Crystal & System & Method & Remark & Fermi level, counted upwards from the conduction band minimum, at which the ion takes two electrons and parts into a neutral O vacancy and a distant ion (charge +1) [eV] \\
\hline
single Cl-for-O substitution in a low-density model of amorphous InGaZnO4 at 4.75 g/cm³ & at an O site originally bonded to Ga at 1.88 Å, Zn at 2.01 Å, In at 2.26 Å, In at 2.45 Å & HISS & a learned potential made the glass; not checked against measurements; one site in one model & -0.30 \\